Computed values

We ran revPBE0 on zinc-blende magnesium telluride (-4.5% uniaxial strain along [111]) and found that its onset energy of strong light absorption (abs. coeff. 10/μm) is 4.935 eV, its reflectance at 589 nm is 14.79 %, its refractive index n (λ = 589 nm) is 2.250, its imaginary refractive index (589 nm) is 0.000, its refractive index n (λ = 193 nm) is 2.285 and its imaginary refractive index (193 nm) is 2.628.

We ran DFT (LDA) on HfTi<sub>2</sub>S<sub>4</sub>Se<sub>2</sub> (Cm) (at 8 GPa) and found that its DOS near E<sub>F</sub> (about ±0.2 eV) is 0.226 states/eV per atom.

When In<sub>8</sub>P<sub>2</sub>As<sub>4</sub>BiSb (I-42m) is calculated with DFT-r2SCAN, the volume per atom is 30 Å³ per atom.

We ran HSE06@PBE on GaB3N4 (Imm2) (at 4 GPa) and found that its calculated band gap E<sub>g</sub> is 2.5 eV.

We ran MACE-MPA-0 (machine-learned potential) on SnCa<sub>2</sub>Te<sub>3</sub> (P-3m1) and found that its ΔH<sub>f</sub> is -1.2 eV per atom.

When lithium hexafluoroplatinate(IV) (Fm-3m) is calculated with DFT (LDA), the calculated band gap E<sub>g</sub> is 2.5 eV.

When Sr<sub>6</sub>N<sub>2</sub>BiAs (Fm-3m) is calculated with DFT-PBEsol (remark: doubtful: the gap is so narrow that the bands may be inverted), the average electron effective mass is 0.19 m_0.

When Mn<sub>4</sub>WTa<sub>5</sub> (P4/mmm) (at 6 GPa) is calculated with HISS, the calculated band gap E<sub>g</sub> is 0.0 eV.